r²SCAN+rVV10 with HSE06 band edges run on 2H-SnS2 in #164, vacancy on the tin sublattice, in the growth that favours it most finished: defect formation energy of the -3 charge state for E_F at the valence band edge = 9.35 eV, defect formation energy of the -4 charge state for E_F at the valence band edge = 11.74 eV
r²SCAN run on 4H-SiC in #186, vacancy-assisted diffusion of substitutional boron on silicon sites, neutral charge state, unpaired electrons: 1 finished: migration energy in the (0 0 1) plane = 6.41 eV, peak energy of the highest guest-atom jump = 5.85 eV, 3D migration energy E_m (upper bound) = 7.00 eV